Relaxed structures from a DFT study of these cases:
- C on O's site with added H near the interface of amorphous Al2O3 on amorphous InGaZn4O7
- C on O's site near the interface of amorphous Al2O3 on amorphous InGaZn4O7

They can include metastable forms and reference structures, such as a clean host or a free molecule. Learned potentials proposed many of the starting structures, and made any amorphous part.

A periodic cell (Al52CGa11HIn11O154Zn44, charge +2, net moment 1 μB), relaxed in r2SCAN:
274
Lattice="11 0 0 0 11 0 0 0 25.5228" pbc="T T T"
O 2.187 0.326 0.005
Al 3.628 1.359 0.034
Zn 3.569 4.386 0.054
Zn 0.55 1.324 0.166
O 5.516 3.888 0.172
O 8.569 7.758 0.184
Zn 2.277 6.939 0.348
Al 10.677 4.578 0.361
Zn 10.524 7.904 0.442
Zn 5.095 8.643 0.389
Ga 6.655 0.501 0.509
O 7.012 9.733 0.593
In 7.561 5.821 0.668
O 3.213 8.83 0.794
Zn 8.628 2.31 1.405
O 6.01 7.202 1.44
O 2.989 5.589 1.452
O 3.961 1.875 1.698
O 10.427 1.549 1.815
O 6.883 1.36 2.121
O 7.76 3.972 2.059
O 0.87 7.592 2.105
In 7.747 8.444 2.123
O 10.84 4.459 2.157
In 5.711 3.178 2.25
Zn 4.47 6.496 2.373
Zn 1.347 5.691 2.571
O 8.678 6.589 2.581
Zn 2.372 8.858 2.609
Zn 10.697 10.875 2.727
Ga 3.059 0.932 3.012
O 9.55 9.341 2.96
O 1.673 10.655 3.012
Zn 0.33 2.749 3.16
O 4.878 4.843 3.305
Zn 10.485 7.654 3.514
In 8.951 4.79 3.621
O 3.796 7.877 3.623
O 6.966 9.582 3.662
Zn 6.32 0.59 3.821
O 2.152 2.377 3.817
O 4.395 10.946 3.803
O 5.456 2.458 4.385
O 1.943 5.432 4.444
Zn 5.255 8.955 4.388
In 3.427 3.817 4.621
Ga 8.682 10.008 4.597
O 10.197 3.336 4.714
O 10.318 0.16 4.763
Zn 5.764 5.718 4.799
O 0.965 8.385 4.853
O 9.958 6.309 5.015
Zn 1.109 10.343 5.018
Zn 2.622 7.253 5.068
O 7.686 0.428 5.34
O 7.576 4.973 5.273
O 6.396 7.369 5.484
Zn 4.299 0.51 5.668
In 0.371 4.801 5.739
Ga 8.175 6.86 5.839
O 8.954 8.657 5.836
Zn 9.432 1.56 5.873
In 6.44 3.202 6.127
O 4.638 4.644 6.055
O 2.448 0.156 6.194
O 5.031 9.717 6.196
O 1.803 3.499 6.637
In 10.816 7.986 6.58
O 3.273 7.645 6.844
Zn 6.658 10.723 6.844
Zn 1.457 1.584 6.904
O 5.394 1.386 7.059
O 8.192 2.438 7.122
Zn 5.338 8.051 7.109
O 0.549 6.148 7.402
Zn 2.863 9.53 7.378
O 10.685 1.403 7.582
O 8.708 6.821 7.684
O 0.863 9.349 7.689
Zn 4.612 5.033 7.946
O 6.197 3.969 8.166
Zn 2.296 6.741 8.222
O 5.632 6.677 8.4
O 6.821 9.576 8.387
Zn 4.181 1.145 8.546
Zn 9.686 2.812 8.501
Ga 1.931 3.705 8.496
Zn 7.322 5.547 8.542
Zn 0.085 10.813 8.65
Zn 6.95 2.263 8.687
O 2.503 1.991 8.91
Zn 10.239 5.715 8.904
O 3.911 10.163 9.019
O 3.045 5.026 9.066
In 8.417 8.429 9.094
O 8.756 4.455 9.229
O 0.321 3.937 9.329
O 9.472 10.136 9.656
O 5.652 1.423 9.906
O 2.317 7.575 9.907
Zn 5.714 10.316 9.87
O 8.476 2.038 10.104
O 10.375 7.13 10.236
Zn 5.718 7.165 10.206
O 1.115 10.896 10.346
O 7.593 7.068 10.422
Ga 8.402 0.302 10.706
In 2.742 9.47 10.675
Ga 8.311 3.774 10.936
In 2.193 1.58 11.033
Zn 3.363 5.099 11.14
Ga 0.997 7.147 11.102
Zn 0.279 4.229 11.278
O 7.013 10.272 11.288
Ga 5.385 2.508 11.367
O 6.547 3.961 11.426
Zn 10.663 9.853 11.353
O 3.652 3.148 11.46
O 4.518 7.858 11.591
O 3.601 0.09 11.747
O 9.52 4.881 11.778
C 4.656 6.429 11.832
Zn 8.973 6.901 11.826
O 1.191 8.733 12.029
O 0.617 2.504 12.081
O 1.47 5.598 12.07
O 9.505 0.267 12.186
O 9.402 8.658 12.616
Zn 6.284 5.428 12.798
Ga 10.121 1.768 12.975
Zn 7.813 9.703 13.025
O 5.656 1.621 13.088
O 8.569 2.805 13.146
Al 4.178 0.466 13.355
Zn 5.015 7.536 13.533
O 7.998 6.157 13.638
Zn 9.265 4.708 13.743
Zn 0.043 8.702 13.674
Al 1.325 5.515 14.005
O 3.149 1.62 14.075
Zn 4.265 3.231 14.066
Ga 7.075 2.4 14.173
Zn 1.514 2.61 14.207
O 2.717 4.396 14.245
O 0.201 6.896 14.218
O 3.179 7.422 14.212
O 6.537 8.438 14.168
O 6.128 4.084 14.324
O 10.995 4.206 14.364
O 4.285 9.98 14.369
O 0.03 1.341 14.454
O 7.227 10.797 14.596
O 1.298 9.768 14.764
H 3.462 6.777 14.935
Al 7.676 7.294 14.992
Al 2.869 9.007 15.03
Al 5.85 9.872 15.302
Al 0.349 0.061 15.556
O 7.82 1.966 15.837
O 9.109 7.898 15.847
Al 8.138 0.258 16.03
Al 5.844 4.832 16.046
O 1.363 5.648 16.017
O 4.188 5.786 16.002
Al 10.935 6.88 15.976
O 9.707 10.472 15.953
O 4.581 3.302 16.177
Al 0.047 4.168 16.209
Al 2.917 4.417 16.168
O 6.682 6.469 16.172
O 1.599 3.133 16.253
O 5.365 0.242 16.569
O 9.909 5.583 16.551
O 3.144 8.438 16.651
O 6.353 8.964 16.73
O 7.349 4.254 16.966
Al 9.736 9.058 17.014
O 0.908 0.504 17.08
O 0.337 8.276 17.051
Al 4.872 1.847 17.17
O 9.99 3.14 17.195
Al 8.024 2.677 17.512
Al 1.629 1.958 17.566
Al 8.532 5.389 17.608
Al 3.546 6.474 17.568
Al 6.404 7.508 17.809
O 7.75 10.983 17.752
Al 1.892 8.676 17.893
O 3.311 1.535 17.965
O 3.057 4.746 17.954
Al 6.084 10.287 18.022
O 6.218 2.403 18.235
O 5.064 6.522 18.471
O 7.763 6.65 18.571
O 2.402 7.205 18.665
O 9.5 9.463 18.707
O 8.905 1.917 18.948
O 1.14 2.948 18.941
O 2.24 10.061 18.884
Al 10.259 3.141 19.07
O 9.122 4.583 19.135
O 5.926 8.836 19.091
Al 8.967 0.173 19.244
Al 3.356 0.365 19.298
O 5.123 0.19 19.356
Al 2.518 4.184 19.529
Al 5.767 3.121 19.763
O 3.963 3.119 20.123
O 6.469 4.716 20.108
O 1.125 5.303 20.079
Al 5.202 5.939 20.143
O 0.733 8.43 20.149
Al 10.005 8.521 20.093
Al 8.165 5.653 20.199
O 10.688 0.276 20.288
Al 2.004 6.971 20.373
O 9.33 7.012 20.486
Al 1.192 10.168 20.457
Al 5.025 8.661 20.605
O 7.783 10.865 20.565
O 3.565 5.591 20.654
O 2.459 0.451 20.827
Al 6.13 0.371 20.914
O 10.532 3.056 20.928
O 3.299 8.345 21.005
O 5.926 2.098 21.19
O 5.857 7.183 21.221
Al 0.559 4.383 21.444
Al 10.747 1.465 21.676
O 9.527 9.204 21.668
O 5.295 10.006 21.677
Al 4.266 2.641 21.874
O 2.179 3.78 22.055
O 8.368 5.573 22.058
O 1.819 6.646 22.165
Al 9.028 7.316 22.218
Al 8.427 10.513 22.242
O 0.965 10.069 22.386
O 9.241 1.161 22.537
Al 3.279 5.348 22.535
Al 2.354 0.333 22.615
O 3.969 1.16 22.805
O 4.708 4.104 22.829
Al 2.965 8.086 22.776
O 6.843 0.336 22.992
O 1.062 1.629 22.957
O 10.781 4.821 22.987
O 7.632 7.956 23.029
Al 5.971 7.239 23.115
O 4.203 6.843 23.184
O 10.433 7.509 23.308
O 7.547 3.398 23.407
Al 8.951 4.592 23.362
Al 10.623 9.327 23.403
Al 5.07 10.57 23.407
O 3.261 9.854 23.515
Al 7.896 1.682 23.555
Al 0.806 6.363 23.682
Al 1.637 3.277 23.787
O 8.973 9.971 23.915
Al 6.037 4.232 24.009
O 2.275 5.103 24.113
O 5.754 8.883 24.111
O 6.528 5.895 24.232
O 1.925 7.877 24.248
Al 7.713 8.904 24.57
O 3.019 2.746 24.761
Al 2.125 9.575 25.037
O 5.058 0.417 25.098
O 0.393 3.165 25.121
O 9.07 4.734 25.145
O 0.299 9.56 25.122
O 8.018 1.484 25.278
O 0.343 6.145 25.454

A periodic cell (Al52CGa11HIn11O154Zn44, charge +2, net moment 1 μB), relaxed in r2SCAN:
274
Lattice="11 0 0 0 11 0 0 0 25.5228" pbc="T T T"
O 2.188 0.327 0.007
Al 3.632 1.357 0.044
Zn 3.584 4.399 0.051
Zn 0.561 1.333 0.195
O 5.536 3.91 0.165
O 8.564 7.753 0.174
Al 10.687 4.584 0.358
Zn 2.267 6.957 0.358
Zn 10.519 7.905 0.433
Zn 5.095 8.641 0.383
Ga 6.65 0.499 0.516
O 7.003 9.728 0.59
In 7.56 5.818 0.657
O 3.212 8.838 0.787
Zn 8.622 2.312 1.404
O 2.993 5.6 1.444
O 6.014 7.2 1.432
O 3.97 1.879 1.702
O 10.423 1.559 1.825
O 6.884 1.365 2.123
O 7.764 3.985 2.055
O 0.869 7.607 2.093
In 7.744 8.451 2.13
O 10.848 4.475 2.151
In 5.716 3.193 2.261
Zn 4.467 6.517 2.376
Zn 1.353 5.704 2.572
O 8.696 6.603 2.572
Zn 2.365 8.885 2.609
Zn 10.683 10.897 2.769
Ga 3.058 0.953 3.027
O 9.538 9.355 2.983
O 1.668 10.678 3.024
Zn 0.327 2.773 3.165
O 4.877 4.867 3.308
Zn 10.481 7.666 3.51
In 8.943 4.812 3.627
O 3.796 7.906 3.618
O 6.959 9.59 3.671
Zn 6.323 0.619 3.847
O 2.156 2.41 3.808
O 4.396 10.979 3.825
O 5.486 2.494 4.385
O 1.946 5.461 4.446
Zn 5.248 8.982 4.413
In 3.427 3.841 4.626
Ga 8.661 10.01 4.629
O 10.191 3.365 4.708
O 10.3 0.169 4.794
Zn 5.754 5.748 4.806
O 0.951 8.402 4.845
O 9.948 6.335 5.039
Zn 1.098 10.36 5.049
Zn 2.618 7.289 5.065
O 7.568 5.005 5.272
O 7.675 0.435 5.375
O 6.374 7.386 5.534
Zn 4.292 0.543 5.691
In 0.365 4.827 5.735
Zn 9.423 1.57 5.912
Ga 8.149 6.858 5.896
O 8.923 8.667 5.883
O 4.64 4.659 6.062
O 2.435 0.198 6.197
In 6.448 3.24 6.157
O 5.032 9.754 6.211
O 1.789 3.535 6.637
In 10.8 7.993 6.576
O 3.268 7.698 6.836
Zn 6.634 10.772 6.898
Zn 1.462 1.611 6.961
O 5.396 1.445 7.058
O 8.198 2.486 7.142
Zn 5.335 8.102 7.156
O 0.548 6.164 7.417
Zn 2.856 9.584 7.402
O 10.681 1.442 7.619
O 8.685 6.824 7.738
O 0.847 9.373 7.662
Zn 4.635 5.09 7.936
O 6.21 4.024 8.204
Zn 2.29 6.807 8.211
O 6.753 9.614 8.44
Zn 9.673 2.849 8.55
Ga 1.922 3.776 8.484
O 5.584 6.732 8.467
Zn 4.212 1.186 8.568
Zn 0.045 10.808 8.646
Zn 6.957 2.321 8.742
Zn 7.292 5.597 8.761
O 2.525 2.07 8.889
Zn 10.212 5.714 8.901
O 3.89 10.268 8.995
O 3.054 5.087 9.056
In 8.361 8.482 9.088
O 0.354 3.987 9.395
O 8.756 4.468 9.363
O 9.48 10.131 9.704
O 5.652 1.437 9.945
O 2.399 7.648 9.898
Zn 5.683 10.256 10.03
O 8.488 2.051 10.085
O 10.403 7.138 10.223
Zn 5.527 7.278 10.267
O 1.135 10.934 10.301
O 7.503 7.093 10.406
In 2.795 9.566 10.691
Ga 8.492 0.362 10.79
In 2.132 1.661 10.971
Ga 1.038 7.232 11.031
Ga 8.373 3.71 11.099
Zn 3.401 5.121 11.05
Zn 0.36 4.361 11.342
O 4.738 8.667 11.299
Ga 5.361 2.524 11.383
O 6.532 3.999 11.425
Zn 10.736 9.957 11.415
O 7.085 10.375 11.361
O 3.644 3.199 11.483
Zn 8.961 6.95 11.707
O 3.483 0.254 11.828
O 9.578 4.954 11.841
C 4.964 6.044 11.847
O 1.665 5.737 12.038
O 1.184 8.764 12.047
O 0.696 2.632 12.143
O 9.673 0.38 12.2
O 9.396 8.64 12.639
O 8.438 2.669 12.86
Zn 6.518 5.386 12.896
Zn 4.877 7.884 13.041
Zn 7.796 9.654 13.017
O 5.598 1.667 13.124
Ga 10.155 1.945 13.1
Al 4.117 0.515 13.424
O 8.055 6.244 13.669
Zn 0.003 8.572 13.682
Zn 9.688 5.243 13.787
Al 1.954 6.024 13.955
O 3.161 7.403 13.958
Ga 7.116 2.399 14.097
Zn 1.553 2.641 14.12
Zn 4.314 3.236 14.097
O 6.413 8.365 14.138
O 2.73 4.412 14.239
O 0.218 6.664 14.204
O 3.196 1.64 14.325
O 4.26 9.942 14.333
O 0.197 1.185 14.367
O 10.541 3.689 14.391
O 6.199 4.074 14.361
O 7.22 10.713 14.581
O 1.279 9.574 14.812
Al 7.615 7.325 15.018
Al 2.892 8.875 14.954
H 4.198 6.361 15.201
Al 5.836 9.811 15.28
Al 0.383 10.951 15.524
O 7.825 1.924 15.749
O 4.306 5.746 15.949
O 9.116 7.746 15.887
O 9.716 10.375 15.917
Al 8.168 0.214 15.965
O 1.798 5.995 15.959
Al 0.151 6.723 16.042
Al 10.741 3.727 16.117
Al 2.842 4.418 16.143
Al 5.984 4.726 16.085
O 4.603 3.328 16.198
O 6.693 6.405 16.179
O 1.474 3.203 16.253
O 5.342 0.178 16.556
O 10.148 5.378 16.605
O 3.204 8.355 16.606
O 6.495 8.947 16.702
O 0.912 0.484 17.034
O 7.466 4.175 16.994
Al 9.743 8.959 16.993
Al 4.839 1.81 17.116
O 0.355 8.203 17.065
O 9.853 2.829 17.277
Al 1.603 1.948 17.541
Al 3.463 6.513 17.482
Al 7.969 2.503 17.554
Al 8.646 5.335 17.611
O 7.767 0.113 17.718
Al 6.426 7.466 17.788
O 3.288 1.534 17.929
O 3.059 4.758 17.895
Al 1.92 8.678 17.854
Al 6.12 10.287 18.004
O 6.17 2.375 18.191
O 5.033 6.506 18.39
O 7.8 6.595 18.523
O 2.397 7.219 18.66
O 9.465 9.456 18.669
O 2.256 10.057 18.847
O 1.109 2.936 18.915
O 5.919 8.816 19.039
Al 10.215 3.068 19.148
O 8.77 1.941 19.161
O 9.222 4.593 19.151
O 5.128 0.173 19.337
Al 8.96 0.176 19.273
Al 3.363 0.367 19.275
Al 2.517 4.191 19.48
Al 5.761 3.108 19.732
O 3.953 3.118 20.079
O 6.474 4.708 20.05
O 1.142 5.29 20.073
Al 5.2 5.936 20.078
O 0.723 8.433 20.137
Al 9.994 8.537 20.075
Al 8.186 5.638 20.179
O 10.685 0.27 20.254
Al 2.007 6.971 20.364
Al 1.198 10.159 20.435
O 9.299 7.037 20.462
O 3.573 5.589 20.621
Al 5.023 8.659 20.574
O 7.756 10.794 20.556
O 2.455 0.447 20.799
Al 6.123 0.367 20.918
O 10.568 3.022 20.965
O 3.294 8.35 20.986
O 5.908 2.096 21.16
O 5.858 7.174 21.17
Al 0.595 4.361 21.443
Al 10.76 1.423 21.697
O 9.541 9.21 21.662
O 5.285 9.993 21.663
Al 4.24 2.654 21.849
O 8.395 5.559 22.035
O 2.22 3.756 22.051
O 1.832 6.639 22.151
Al 9.033 7.31 22.202
Al 8.406 10.482 22.24
O 0.952 10.093 22.361
O 9.237 1.127 22.524
Al 3.299 5.346 22.518
Al 2.36 0.334 22.597
O 3.971 1.161 22.774
O 4.727 4.106 22.804
Al 2.975 8.084 22.763
O 6.832 0.337 22.967
O 1.078 1.624 22.963
O 10.806 4.812 22.977
O 7.632 7.964 22.996
Al 5.979 7.235 23.082
O 4.217 6.845 23.152
O 10.441 7.503 23.285
O 7.563 3.389 23.392
Al 8.971 4.583 23.35
Al 10.618 9.325 23.386
Al 5.066 10.569 23.397
Al 7.9 1.67 23.546
O 3.256 9.858 23.499
Al 0.82 6.36 23.672
Al 1.658 3.275 23.793
O 8.961 9.958 23.911
Al 6.051 4.23 23.992
O 2.292 5.101 24.097
O 5.756 8.878 24.098
O 6.545 5.895 24.199
O 1.938 7.875 24.234
Al 7.703 8.892 24.565
O 3.045 2.748 24.759
Al 2.124 9.578 25.027
O 5.057 0.417 25.087
O 0.412 3.168 25.126
O 9.081 4.734 25.132
O 0.3 9.553 25.098
O 8.013 1.476 25.271
O 0.35 6.15 25.44

A periodic cell (Al52CGa11HIn11O154Zn44, charge +2, net moment 1 μB), relaxed in r2SCAN:
274
Lattice="11 0 0 0 11 0 0 0 25.5228" pbc="T T T"
O 2.184 0.348 0.005
Al 3.624 1.385 0.027
Zn 3.578 4.396 0.054
Zn 0.555 1.354 0.183
O 5.512 3.874 0.163
O 8.584 7.797 0.191
Zn 2.305 6.935 0.295
Al 10.681 4.61 0.353
Zn 5.1 8.669 0.381
Ga 6.655 0.527 0.504
Zn 10.54 7.925 0.458
O 7.016 9.759 0.59
In 7.58 5.856 0.657
O 3.213 8.844 0.779
Zn 8.63 2.33 1.41
O 2.995 5.613 1.44
O 6.016 7.23 1.435
O 3.955 1.898 1.692
O 10.427 1.57 1.826
O 7.763 3.999 2.042
O 6.885 1.379 2.121
O 10.843 4.49 2.147
O 0.855 7.616 2.106
In 7.745 8.474 2.129
In 5.715 3.2 2.252
Zn 4.474 6.525 2.366
Zn 1.353 5.722 2.559
O 8.682 6.613 2.576
Zn 2.364 8.876 2.592
Zn 10.675 10.902 2.754
Ga 3.051 0.953 3.002
O 9.538 9.359 2.997
O 1.663 10.675 3.006
Zn 0.333 2.784 3.159
O 4.875 4.871 3.299
Zn 10.479 7.668 3.52
In 8.947 4.813 3.614
O 3.788 7.901 3.615
O 6.957 9.589 3.685
Zn 6.322 0.613 3.825
O 2.153 2.401 3.811
O 4.392 10.972 3.794
O 5.468 2.489 4.379
O 1.939 5.453 4.436
Zn 5.238 8.977 4.398
In 3.428 3.839 4.616
Ga 8.671 10.008 4.64
O 10.192 3.363 4.706
O 10.304 0.171 4.791
Zn 5.758 5.744 4.796
O 0.957 8.404 4.858
O 9.949 6.334 5.028
Zn 1.103 10.363 5.01
Zn 2.617 7.271 5.062
O 7.568 4.989 5.256
O 7.678 0.445 5.353
O 6.386 7.381 5.523
Zn 4.275 0.545 5.652
In 0.367 4.824 5.738
Zn 9.421 1.584 5.893
Ga 8.16 6.841 5.874
O 8.934 8.666 5.907
In 6.44 3.23 6.147
O 4.641 4.661 6.054
O 2.426 0.182 6.185
O 4.987 9.74 6.2
O 1.791 3.528 6.638
In 10.82 7.993 6.588
O 3.266 7.655 6.839
Zn 6.619 10.766 6.84
Zn 1.456 1.61 6.93
O 5.376 1.423 7.03
O 8.191 2.476 7.14
Zn 5.336 8.079 7.137
Zn 2.88 9.556 7.346
O 0.542 6.155 7.419
O 10.674 1.421 7.596
O 8.676 6.76 7.71
O 0.882 9.327 7.723
Zn 4.622 5.097 7.928
O 6.193 4.014 8.19
Zn 2.283 6.79 8.233
O 6.768 9.592 8.364
Zn 4.197 1.192 8.531
Ga 1.929 3.748 8.494
O 5.582 6.732 8.476
Zn 9.689 2.81 8.56
Zn 0.055 10.807 8.618
Zn 6.987 2.345 8.746
Zn 7.301 5.554 8.736
O 2.507 2.022 8.866
Zn 10.216 5.674 8.92
In 8.351 8.419 9.019
O 3.881 10.205 9.002
O 3.053 5.065 9.057
O 0.344 3.951 9.377
O 8.751 4.405 9.357
O 9.43 10.097 9.619
O 5.659 1.434 9.903
Zn 5.665 10.33 9.855
O 2.41 7.581 9.951
O 8.479 1.982 10.125
O 10.405 7.126 10.206
Zn 5.623 7.251 10.273
O 1.095 10.928 10.307
O 7.543 7.038 10.364
In 2.687 9.511 10.647
Ga 8.368 0.246 10.713
In 2.207 1.6 10.975
Ga 8.37 3.684 11.107
Zn 3.471 5.15 11.062
Ga 1.022 7.148 11.082
Zn 0.343 4.266 11.349
Zn 10.626 9.814 11.269
O 6.955 10.229 11.275
Ga 5.371 2.511 11.371
O 3.648 3.158 11.406
O 6.566 3.93 11.471
O 3.594 0.077 11.714
Zn 8.957 6.874 11.717
O 9.572 4.92 11.832
O 4.65 7.755 11.814
O 1.093 8.753 11.995
O 0.635 2.481 12.05
O 1.533 5.654 12.076
C 4.684 6.392 12.075
O 9.52 0.183 12.153
O 9.256 8.589 12.605
Zn 6.364 5.418 12.84
Ga 10.14 1.7 12.889
O 8.587 2.722 12.952
Zn 7.615 9.519 12.983
O 5.638 1.597 13.113
Al 4.132 0.38 13.343
H 3.639 5.091 13.6
Zn 10.899 8.689 13.635
O 8.023 6.156 13.677
Zn 9.639 5.123 13.799
O 3.101 1.597 13.993
Al 1.559 5.877 14.021
Ga 7.165 2.432 14.074
Zn 1.469 2.585 14.127
O 3.009 4.567 14.135
O 2.748 7.325 14.063
Zn 4.391 2.987 14.201
O 0.023 6.851 14.205
Zn 4.679 6.955 14.161
O 0.278 4.253 14.279
O 6.255 8.161 14.348
O 10.971 1.346 14.431
O 6.204 4.035 14.359
O 4.154 9.915 14.372
O 7.114 10.548 14.581
O 1.163 9.708 14.75
Al 2.722 8.87 14.905
Al 7.651 7.249 15.033
Al 5.708 9.687 15.319
Al 0.301 0.063 15.53
O 7.81 1.864 15.727
Al 8.051 0.145 15.927
O 9.105 7.863 15.892
O 9.655 10.451 15.945
O 1.453 5.744 15.99
O 4.429 5.81 15.975
Al 10.861 6.87 15.987
O 1.897 3.193 16.077
Al 0.302 4.235 16.109
Al 6.001 4.718 16.085
O 4.655 3.274 16.194
Al 3.131 4.46 16.191
O 6.968 6.277 16.326
O 9.906 5.442 16.418
O 5.277 0.167 16.568
O 3.14 8.365 16.568
O 6.393 8.934 16.799
O 0.932 0.531 17.008
O 7.401 4.016 17.034
Al 9.746 9.059 17.014
O 0.32 8.246 17.072
Al 4.736 1.764 17.171
O 10.713 3.046 17.224
Al 1.438 2.114 17.479
Al 7.717 2.323 17.544
Al 8.47 5.353 17.498
Al 3.609 6.608 17.507
O 7.664 0.171 17.706
Al 1.899 8.69 17.849
O 3.19 1.571 17.922
O 3.163 4.853 17.925
Al 6.506 7.548 17.942
Al 6.049 10.305 18.037
O 6.06 2.311 18.277
O 5.098 6.626 18.489
O 7.835 6.621 18.615
O 2.453 7.262 18.659
O 9.427 9.503 18.681
O 8.991 1.967 18.772
O 2.191 10.076 18.848
Al 10.367 3.2 19.003
O 9.231 4.607 19.014
O 1.302 2.969 19.062
Al 9.008 0.239 19.24
O 6.049 8.895 19.172
O 5.024 0.166 19.345
Al 3.252 0.424 19.252
Al 2.572 4.237 19.494
Al 5.727 3.149 19.783
O 3.962 3.163 20.116
O 6.496 4.719 20.053
O 1.168 5.347 20.061
Al 8.281 5.618 20.145
Al 5.242 5.965 20.145
O 0.711 8.457 20.137
Al 9.982 8.538 20.063
O 10.66 0.309 20.259
Al 2.017 7.012 20.358
Al 1.167 10.181 20.441
O 9.41 6.994 20.481
O 7.77 10.992 20.524
O 3.602 5.624 20.65
Al 5.037 8.688 20.622
O 2.417 0.461 20.813
Al 6.083 0.404 20.876
O 10.528 3.085 20.888
O 3.304 8.385 21
O 5.887 2.116 21.192
O 5.862 7.207 21.237
Al 0.604 4.383 21.402
O 9.449 9.223 21.61
Al 10.747 1.502 21.658
O 5.311 10.036 21.684
Al 4.206 2.686 21.878
O 8.392 5.563 22.017
O 2.222 3.791 22.059
O 1.838 6.674 22.151
Al 9.026 7.328 22.191
Al 8.41 10.564 22.21
O 0.922 10.106 22.371
O 9.243 1.197 22.522
Al 3.297 5.383 22.532
Al 2.333 0.357 22.601
O 3.944 1.185 22.791
O 4.719 4.134 22.827
Al 2.97 8.115 22.77
O 1.053 1.667 22.94
O 6.849 0.365 22.999
O 10.817 4.821 22.958
Al 5.976 7.254 23.127
O 7.647 7.929 23.056
O 4.206 6.878 23.194
Al 8.974 4.601 23.337
O 10.436 7.538 23.271
O 7.559 3.418 23.403
Al 10.614 9.35 23.409
Al 5.071 10.606 23.403
O 3.248 9.883 23.503
Al 7.905 1.704 23.558
Al 0.805 6.39 23.655
Al 1.627 3.314 23.783
O 8.968 9.995 23.881
Al 6.046 4.24 24.01
O 2.284 5.138 24.108
O 5.763 8.912 24.102
O 6.519 5.905 24.245
O 1.915 7.91 24.23
Al 7.722 8.927 24.564
O 3.005 2.768 24.754
Al 2.12 9.599 25.032
O 5.056 0.446 25.091
O 0.389 3.189 25.122
O 9.083 4.773 25.118
O 0.293 9.583 25.12
O 8.029 1.503 25.28
O 0.348 6.173 25.432
